* monoclinic Pb$_2$S$_3$Tl$_2$ (No. 12), (001) biaxial strain, ε = +2%: r2SCAN+rVV10 maximum first-shell bond length around thallium 3.273 Å, out-of-plane strain normal to (001) -1.678 %